DFT results

* zinc blende Si₀.₅Ge₀.₅ (F4̄3m), +3.6% biaxial strain in the (111) plane: Tersoff (force field) volume 22.5 Å³/atom
* AlCuSO (P2/m): DFT-PBEsol volume 13.0 Å³/atom
* MgRhRuTi (F4̄3m): PET-MAD-S 1.6 (machine-learned potential) volume 14.5 Å³/atom
* ZrSeTe (P3m1): rVV10 volume 28.8 Å³/atom